Computed values

A neutral silver vacancy (site 4 of 5) in NiAg$_{5}$Cu$_{6}$Sn$_{4}$ intermetallic [#6] (32-atom cell) was studied in LDA, where its near-Fermi-level density of states (DOS, window half-width ≈ 0.4 eV) equals 0.337 states/eV per atom. yttrium tin nitride (Y$_{2}$SnN) [#166] was studied in r²SCAN, where its near-Fermi-level density of states (DOS, window half-width ≈ 0.4 eV) equals 0.296 states/eV per atom.